Calculated properties

r²SCAN+rVV10 predicts that InMe3 adsorbed on bare rutile GeO2(110) (coverage 0.93 per nm², reacted: split into InC2H6 (on O) and CH3 (on Ge), 1 In-C bond opened) has an adsorbate Bader charge (all original atoms) of 0.50 e and a vacuum level shift upon adsorption of -1.54 eV.